Calculated properties

Compound, Space group, Functional, Remark, Theoretical density [g/cm^3], experiment
NaRuO₂, #12, r²SCAN, -, 6.02, -
Y₃Co₇Zn₂, #166, r²SCAN, -, 7.39, -
Sr₂AlSbS₅, #36, r²SCAN, -, 3.69, -
Ba₃Ag₈, #71, r²SCAN, -, 6.94, -
SrPdBi₂, #129, r2SCAN+rVV10, -, 9.02, -
Ba3MgU2O9, P-3m1, r2SCAN+U, -, 7.46, -
BiAuSe₂, #166, r2SCAN+rVV10, -, 7.40, -
La5Y2Mg, Fmm2, r²SCAN, -, 5.36, -
KSb₄F₁₃, #87, r2SCAN+rVV10, -, 4.70, KSb4F13 (I-4): density = 4.32 g/cm³ (measured density)
TiFe4Al3, P4/mmm, r²SCAN, -, 5.94, -
TiWO₄, #65, r2SCAN+U, -, 7.41, -
Cs₃PaSn₂S₆, #12, r2SCAN+rVV10, -, 4.86, -
Ba3AgTa2O9, C2/m, r²SCAN, elastically unstable, 7.84, -
La₇C₂Bi₃, #65, r2SCAN+rVV10, elastically unstable, 7.77, -
V₂MoO₆, #136, r2SCAN+U, -, 5.22, -
Y2Bi2O7, Cm, r²SCAN, -, 7.40, -